Simulation summary

Crystal	Space group	Case	Functional	Result
cubic BaSrZrTiO6	F-43m	-	rigid-ion Morse (force field)	elastic Debye temperature 556.8 K
orthorhombic InGa2P3	Imm2	(010)-oriented surface, 11.8 Å film	WC	electron affinity 4.46 eV